{"compound": "hexagonal aluminum nitride (AlN)", "space_group": "P63/mmc", "system": "started as P63/mmc", "method": "GGA-PBEsol", "calculated density [g/cm3]": 3.903, "mean NN distance [Å]": 2.062, "lattice parameter a [Å]": 2.827, "lattice parameter c [Å]": 5.039, "minimum pair distance r_min around Al sites [Å]": 2.062, "expt.": "AlN (wurtzite, P63mc): density 3.26 g/cm³ (300 K)"}
{"compound": "orthorhombic OsC2", "space_group": "Pmmn", "system": "on the lattice of OsB2", "method": "WC", "N(E) within ~0.4 eV of EF [states/eV per atom]": 0.327}